Q: What does ωB97M-V/SMD//B3LYP-D4 give for the aqueous cleavage of the Si-Sb bond of SiH2(OH)-SbH2 (a cluster model of antimony-doped silicon) by HF (extra explicit waters: 3, etchant: 1 M, mechanism: associative) (remark: this method missed its lab check; in ωB97M-V/SMD it lies below a neighboring minimum, so is no barrier from that side)?
A: The Gibbs energy of the second transition state relative to the separated reactants (Si-Sb breaks, 25 °C) is 43.9 kJ/mol and the Gibbs energy of the third transition state relative to the separated reactants (H transfer, 25 °C) is 29.5 kJ/mol.

Q: What does optB88-vdW//rev-vdW-DF2 give for SiHCH₃ surface species on a NiSi₂(111) slab with silicon termination (remark: the same calculation in rev-vdW-DF2 missed its lab check)?
A: The formation energy (against CH4(g), SiH4(g) and H2(g)) is -0.08 eV.

Task: estimate the r²SCAN+rVV10 result for a surface Cu atom (bonded to 9 Cu, and to Cl of the adsorbate; level with the adsorbate-free surface's top heavy atom; one of 6 alike) beside reacted GeCl2 (split into Ge (on Cu) and 2 × Cl (on Cu)) on bare Cu(111) (coverage 1.14 per nm²) (remark: other products may be lower).
Answer: shortest bond length Cu-Cu 2.47 Å, longest bond length Cu-Cu 2.58 Å and bond length Cu-Cl (to the adsorbate) 2.36 Å

Q: What does r²SCAN+rVV10//rev-vdW-DF2 give for O₂ on Pt(111) (remark: the same calculation in rev-vdW-DF2 missed its lab check)?
A: The adsorption energy (negative if bound) is -0.94 eV and the formation energy (against H2O(g) and H2(g)) is 4.03 eV.

Q: What does r²SCAN with a full core hole give for an O atom (of a hydroxyl; neighbours Ga at 1.81 Å (which has 4 O), Zn at 1.96 Å (4 O); H at 1.034 Å; 1.03 Å from the defect) at interstitial H (charge +1; as a hydroxyl; nearest metals Ga at 2.2 Å, Zn at 2.3 Å, Zn at 2.4 Å, In at 3.1 Å and Ga at 3.1 Å) in amorphous InGaZnO4 of low density (4.75 g/cm³) (1 eV broadening, energy scale calibrated to ZnO's measured peak) (remark: such values missed their lab check; a learned potential made the glass; includes a lasting rearrangement of the glass)?
A: The onset of the O K-edge absorption (where the cross-section reaches 0.25 Mb) is 533.09 eV, the centroid of the O K-edge absorption (over 528 to 548 eV) is 539.59 eV, the peak energy of the O K-edge absorption (1st of 3 peaks) is 536.3 eV, the peak energy of the O K-edge absorption (2nd of 3 peaks) is 537.6 eV and the peak energy of the O K-edge absorption (3rd of 3 peaks) is 540.3 eV.

Task: estimate the optB88-vdW//rev-vdW-DF2 result for an adsorbed Cp layer on the Al-terminated Al₃Ta(110) surface (1.86 nm² of surface per periodic cell) (remark: not checked against measurements).
Answer: mean formation energy per adsorbate (3.8 per nm², against CH4(g) and H2(g)) 5.19 eV, mean formation energy per adsorbate (4.3 per nm², against CH4(g) and H2(g)) 5.32 eV, mean formation energy per adsorbate (4.8 per nm², against CH4(g) and H2(g)) 5.65 eV and mean formation energy per adsorbate (5.4 per nm², against CH4(g) and H2(g)) 5.92 eV

Task: estimate the ωB97X-D3(BJ) result for gaseous HfHF⁺ (doublet, cation of: fluorohydridohafnium).
Answer: harmonic wavenumber (mode 1 of 3 in ascending order) 489 cm-1, harmonic wavenumber (mode 2 of 3 in ascending order) 753 cm-1 and harmonic wavenumber (mode 3 of 3 in ascending order) 1903 cm-1

Q: What does B3LYP-D4/C-PCM with no outer waters give for the [CoCl₃(OH)(H₂O)₂]⁻ anion in water (oct., spin mult. 1) (remark: a closed shell was kept, though an open one is lower)?
A: The highest harmonic wavenumber is 3800 cm-1.

Q: What does r²SCAN on HSE06 geometries give for an O interstitial (Oᵢ) in wurtzite AlN (charge -1, spin 1/2, about Cs symmetry, nucleus: N with 4 Al at 1.84 to 1.96 Å, 2.41 Å from the atom with the most spin) (remark: this charge is never the stable one; in a test radical the isotropic part was over 25% off the all-electron value)?
A: The isotropic ¹⁴N hyperfine coupling a is 26.7 MHz and the axial ¹⁴N hyperfine coupling b (A∥ = a + 2b) is 6.08 MHz.

Q: What does r²SCAN+rVV10 give for a short-circuited ZrB₂(0001)/Al₀.₇₅Sc₀.₂₅N(0001)/ZrB₂(0001) capacitor with a wurtzite film and B-terminated electrodes (8 cation planes thick, ordered alloy with zigzag chains of the rarer cation, AlB2-type ZrB2 strained to fit the film, abrupt single-domain model, planes counted from the interface that the polarization points away from) (remark: not checked against measurements)?
A: The density of states at the Fermi level in cation plane 1 is 0.0072 per eV per cation, the density of states at the Fermi level in cation plane 2 is 0.00033 per eV per cation, the density of states at the Fermi level in cation plane 3 is 2.8e-05 per eV per cation, the density of states at the Fermi level in cation plane 4 is 8.4e-06 per eV per cation, the density of states at the Fermi level in cation plane 5 is 4.5e-05 per eV per cation and the density of states at the Fermi level in cation plane 6 is 0.00029 per eV per cation.

Q: What does r²SCAN ΔSCF on r²SCAN+rVV10 geometries give for a surface Ge atom (bonded to H and 2 Ge, and to Cl of the adsorbate; level with the adsorbate-free surface's top heavy atom) beside reacted SOCl2 (split into ClOS (on Si) and Cl (on Ge)) on Si₀.₅Ge₀.₅(100)-(2×1) slab whose dimer atoms each carry one H (coverage = 0.82/nm2) (remark: its lab check passed, but had no case like this; one random arrangement of the alloy; a 3p hole stands in for the 3d one; other products may be lower)?
A: The core-level Ge 3d5/2 binding energy (from the vacuum level of the adsorbate-free surface, calibrated to one measured line) is 34.51 eV, the core-level Ge 3d5/2 binding-energy shift (relative to the substrate's own line) is 0.88 eV, the initial-state part of the Ge 3d5/2 shift (relative to the substrate's own line) is 0.55 eV and the final-state (screening) part of the Ge 3d5/2 shift (relative to the substrate's own line) is 0.33 eV.

Q: What does B2GP-PLYP-D3(BJ)//ωB97X-D3(BJ) give for dissociative electron attachment to gas-phase BCl₂(PH₃) producing BCl₂⁻ and PH₃ (remark: not checked against measurements)?
A: The thermochemical threshold energy at 0 K is -0.36 eV.

Q: What does RPBE at r²SCAN's lattice give for F on O's site next to interstitial H in HfO2 (Pca21) (charge 0, at a 3-fold site of O, C1 symmetry)?
A: The bond length H-Hf (the shortest at the defect) is 1.953 Å and the bond length F-H (at the defect) is 2.022 Å.

Q: What does DFT (r2SCAN) give for Al on a Ru site at the Σ9 (221)[1-10] symmetric tilt grain boundary of CsCl-structured RuAl (preferred site, one antisite in every 0.80 nm²)?
A: The shortest Al-Ru distance from the antisite atom is 2.44 Å, the shortest Al-Al distance from the antisite atom is 2.52 Å, the Bader charge of the Al antisite atom is 1.49 e and the Voronoi volume of the Al antisite atom is 14.9 Å³.

Task: estimate the binary-encounter-Bethe (BEB) theory on Hartree-Fock orbitals with an ωB97M-V threshold result for gaseous SnCl3(OSiH3) (name: trichloro(siloxo)tin) (remark: not checked against measurements).
Answer: total electron-impact ionization cross section at 12 eV 0.0649 Å², total electron-impact ionization cross section at 15 eV 1.32 Å², total electron-impact ionization cross section at 20 eV 5.34 Å², total electron-impact ionization cross section at 30 eV 11.1 Å², total electron-impact ionization cross section at 50 eV 15.7 Å² and total electron-impact ionization cross section at 70 eV 16.6 Å²

Q: What does r²SCAN+rVV10 give for C interstitial inside the layer of free-standing monolayer 1T-PtSe₂?
A: The most stable charge with Fermi level in mid gap is 0.00 e.